DFT results

We ran r²SCAN on a (10-1)-oriented CaC2 surface [C2/m] and found that its surface energy σ is 0.73 J m⁻².

We ran r²SCAN+rVV10 on the (100) surface of SrCa3Pb2Sn2Po6Te2 [Fmmm] (remark: may be polar) and found that its surface energy σ is 0.38 J m⁻².

When the (100) surface of V6Fe12Ga5Ge [Cmmm] is calculated with r²SCAN, the surface energy σ is 2.22 J m⁻².

When a (31-1)-oriented Sr4Ru2TeO12 surface [C2/m] is calculated with r²SCAN, the surface energy σ is 0.89 J m⁻².

We ran r²SCAN+U+rVV10 on a (101)-oriented ZnMnGeO4 surface [Pnma] and found that its surface energy σ is 1.33 J m⁻².

When the (01-12) surface of Mg2NbN3 [R3c] is calculated with r²SCAN, the surface energy σ is 1.63 J m⁻².

When a (101)-oriented Cr2FeP3 surface [Pnma] is calculated with r²SCAN, the surface energy σ is 1.37 J m⁻².

We ran r²SCAN on a (10-10)-oriented Rh2CCl2 surface [P-3m1] (remark: perhaps lowered by a distortion) and found that its surface energy σ is 0.31 J m⁻².

We ran r²SCAN on a (121)-oriented KNaTi2Te4 surface [P2/c] and found that its surface energy σ is 0.20 J m⁻².

We ran r²SCAN on a (210)-oriented VPdSi surface [Pnma] and found that its surface energy σ is 1.77 J m⁻².

When the (012) surface of Sr3Co2Ni4P6 [Immm] is calculated with r²SCAN, the surface energy σ is 0.96 J m⁻².

When the (010) surface of MnRhBi3 [Cmmm] is calculated with r²SCAN+rVV10, the surface energy σ is 0.27 J m⁻².